tetragonal KCaTi₂O₆ in P4/mmm was studied in SevenNet-0 (machine-learned potential), where its average volume per atom equals 12.1 Å3/atom. Within r2SCAN+rVV10, orthorhombic PbHg₄SeTe₄ in Imm2 is found to have an average volume per atom of 35.7 Å3/atom. Within MACE-MPA-0 (machine-learned potential), tetragonal VCu in P4/mmm is found to have an average volume per atom of 12.7 Å3/atom. tetragonal V₅Se₄ in I4/m was studied in DFT-PBEsol, where its average volume per atom equals 15.3 Å3/atom. monoclinic C₄H₁₀N₂S₄ in P2₁/c (+1.5% shear strain between [010] and [001]) was studied in rVV10 (remark: doubtful), where its hole effective mass (harmonic mean over directions) equals 1.315 m0. hexagonal In₃CuAl₃Ge₂ in P-62m was studied in MS-PBEl, where its DOS within ~0.2 eV of EF equals 0.425 states/eV per atom. Within DFT (r2SCAN), Mn3Co4Pb in P4/mmm is found to have an enthalpy of formation of 0.07 eV/atom. tetragonal K₂NiCl₅ in I4mm (on the lattice of Rb2NiCl5) was studied in DFT (r2SCAN), where its bulk elastic modulus equals 10 GPa.